Simulation summary

formula; symmetry; case; method; result; experiment
CdS; P63mc; fixed CdSe cell; DFT-PBE; bulk modulus 27 GPa; unstrained CdS (P63mc): bulk modulus = 59 GPa
MgCd2SeTe2; P3m1; -; GW (G0W0@PBE); theoretical smallest direct gap 1.077 eV; -
ordered KCaAs0.5Sb0.5; P4mm; -; DFT-PBE; mean electron mass 0.23 electron masses; -
CsSnClI2; Pmmm; -; PBEsol0; theoretical band gap 3.02 eV; -
SrAuAs; P63/mmc; -1.5% biaxial strain in the (10-10) plane; DFT-r2SCAN; volume 24.3 Å³ per atom; -
InCl3; -; sheet; HSE06@PBE; electron affinity 3.85 eV; -
ordered TiVSi1.5Ge0.5; Pmm2; -; PET-MAD-S 1.6 (machine-learned potential); volume 14.2 Å³ per atom; -
ordered CuIn0.75Al0.25O2; C2/m; +0.75% equibiaxial strain in (001); DFT-PBEsol; mean electron mass 0.50 electron masses; -